Computed values

crystal; case; functional; remark; result
amorphous SiO2 with 4.1×10¹⁴ OH/cm²; "reaction O-H* + Mo(NMe2)4 → O-Mo(NMe2)3* + HNMe2 (Mo(NMe2)4 = tetrakis(dimethylamido)molybdenum) at a full inhibitor layer of bis(dimethylamino)dimethylsilane (bound by SiMe2(NMe2)2 + H* → SiC4H12N* + C2H7N; 2.1 per nm²), 1.45 nm² of surface per supercell"; optB88-vdW//r2SCAN+rVV10; "not checked against measurements; one patch of a glass that a learned potential made; the slab has a lower form"; "energy change of reaction from isolated reactants to adsorbed products -0.43 eV; reaction energy to the fully separated products, referenced to the separated reactants 0.11 eV"
amorphous HfO2 with 6.7×10¹⁴ OH/cm²; "HfCl4 adsorbed on a full inhibitor layer of HCOOH (bound by HCOOH + OH* → CHO2* + H2O; 6.7 per nm²), 1.19 nm² of surface per supercell"; r2SCAN+rVV10; "not checked against measurements; one patch of a glass that a learned potential made"; molecular adsorption energy, E(surface + molecule) − E(surface) − E(molecule) -1.28 eV
(110) face of tungsten with a half monolayer of atomic oxygen adsorbed in threefold hollow positions (2×1 periodicity); "MoO2Cl2 adsorbed on a full inhibitor layer of aniline (bound by aniline → C6H6N* + ½ H2; 3.5 per nm²), less one molecule per cell,, 10 Pa gas pressure, 1.70 nm² cell"; transition-state theory on r2SCAN+rVV10; "not checked against measurements; with estimated vibrations"; log10 θeq of the intact molecule at 400 °C, neglecting reactions 0.0
clean (10-10) surface of ruthenium; "reaction Ru(EtCp)2 → C14H17Ru* + H* (by C-H scission; Ru(EtCp)2 = bis(ethylcyclopentadienyl)ruthenium) at a full inhibitor layer of (dimethylamino)trimethylsilane (bound by SiMe3(NMe2) → SiC5H14N* + ½ H2; 2.2 per nm²), 10 Pa gas pressure, 0.92 nm² cell"; transition-state theory on optB88-vdW//r2SCAN+rVV10; "not checked against measurements; assumes that the H is carried off; its electronic state is in doubt; r2SCAN+rVV10's magnetism here may be an artefact; with estimated vibrations"; "log10 of net reaction events per site per second at 150 °C, disregarding competing reactions 4.2; log10 of net reaction events per site per second at 250 °C, disregarding competing reactions 4.1; log10 of net reaction events per site per second at 350 °C, disregarding competing reactions 3.9"
clean (111) surface of copper; "HfCl4 adsorbed on a full inhibitor layer of butylsilane (bound by SiH3(nBu) → SiC4H11* + ½ H2; 6.1 per nm²), less one molecule per cell,, 1.48 nm² of surface per supercell"; r2SCAN+rVV10; not checked against measurements; molecular adsorption energy, E(surface + molecule) − E(surface) − E(molecule) -0.48 eV
clean TiN(100) surface; "reaction [C4H9S]* + WOCl4 → Cl* + [C4H9S]WOCl3* at a full inhibitor layer of butanethiol (bound by BuSH → C4H9S* + ½ H2; 5.6 per nm²), less one molecule per cell,, 10 Pa gas pressure, 1.78 nm² cell"; transition-state theory on r2SCAN+rVV10; "not checked against measurements; from a constrained structure, not a true saddle; other bonds change too; the adsorbed precursor is ionized, so this holds only at about one per cell; the reference layer relaxed to a lower form; the top may be a constrained point on the way into the layer; with estimated vibrations"; "Arrhenius activation energy of the reaction from the adsorbed state at 400 °C 0.51 eV; log10(A / s⁻¹) for the reaction from the adsorbed state at 400 °C 12.2; log10 of the rate constant from the adsorbed state in s⁻¹ at 400 °C 8.4; log10 of the forward rate per site in s⁻¹ at 400 °C, ignoring the reverse reaction 1.8"
amorphous Si3N4 with 4.3 NH2 and 4.3 NH per nm²; "bis(cyclopentadienyl)dihydridomolybdenum adsorbed on a full inhibitor layer of acetic acid (bound by AcOH + NH2* → C2H3O2* + NH3; 4.3 per nm²), 1.16 nm² cell"; r2SCAN+rVV10; "one patch of a glass that a learned potential made; the slab has a lower form"; "nearest-neighbour distance from the molecule's H to inhibitor O 2.33 angstrom; z-position of the precursor Mo relative to the top heavy atom of the undisturbed layer 1.6 angstrom; net Bader charge of the adsorbed molecule 0.01 e"
amorphous WO3 with 4.1 OH per nm² (a model of tungsten's native oxide), carrying the product of O-H* + Ru(dmbd)(CO)3 → O-Ru(CO)3(dmbd·H)*; reaction Ru(CO)3(dmbd·H)* + H2 → Ru(CO)2(dmbd·H)(H2)* + CO, 10 Pa gas pressure, 1.46 nm² cell; transition-state theory on optB88-vdW//r2SCAN+rVV10; "not checked against measurements; one patch of a glass that a learned potential made; the ligand could probably leave far faster unaided; the saddle may be that of another motion; with estimated vibrations"; "log10 of net reaction events per site per second at 150 °C, disregarding competing reactions -8.4; log10 of net reaction events per site per second at 250 °C, disregarding competing reactions -5.6; log10 of net reaction events per site per second at 350 °C, disregarding competing reactions -3.8; log10 of net reaction events per site per second at 450 °C, disregarding competing reactions -2.4"
wurtzite-phase ZnO(0001) hydroxylated to a coverage of 5.6 bridge-bonded OH per nm²; "reaction [C6H6N]* + MoO2Cl2 → Cl* + [C6H6N]MoO2Cl at a full inhibitor layer of aniline (bound by aniline + OH* → C6H6N* + H2O; 4.9 per nm²), 1.44 nm² of surface per supercell"; HSE06-D3(BJ)//r2SCAN+rVV10; "not checked against measurements; other bonds change too; the polar slab has an unscreened field"; reaction energy to the fully separated products, referenced to the separated reactants -0.67 eV
bare Mo(110); "triisobutylaluminium adsorbed on a full inhibitor layer of aniline (bound by aniline → C6H6N* + ½ H2; 2.6 per nm²), 1.54 nm² cell"; transition-state theory on rev-vdW-DF2//r2SCAN+rVV10; "not checked against measurements; with estimated vibrations"; "Arrhenius Ea for molecular desorption at 250 °C 0.88 eV; log10 k_des (k_des in s⁻¹) for desorption of the intact molecule at 150 °C 8.9; log10 k_des (k_des in s⁻¹) for desorption of the intact molecule at 250 °C 10.9; log10 k_des (k_des in s⁻¹) for desorption of the intact molecule at 350 °C 12.3"
clean NiAl(110) surface; reaction HfCp(NMe2)3 → Hf(NMe2)3* + C5H5* (HfCp(NMe2)3 = (cyclopentadienyl)tris(dimethylamido)hafnium), 10 Pa gas pressure, 0.92 nm² cell; transition-state theory on r2SCAN+rVV10; "this method missed its lab check on sticking probabilities; a lower path may exist; crowded by its periodic images; with estimated vibrations"; "log10(A / s⁻¹) for the reaction from the adsorbed state at 250 °C 13.4; log10 of the rate constant from the adsorbed state in s⁻¹ at 250 °C -5.7"
amorphous Al2O3 with 7.2 F per nm²; reaction MoCl5 → MoCl4* + Cl*, 1.11 nm² cell; optB88-vdW//r2SCAN+rVV10; "r2SCAN+rVV10 missed its lab check on barriers; one patch of a glass that a learned potential made; the saddle may be that of another motion; the slab has a lower form"; apparent activation energy relative to the separated reactants -0.21 eV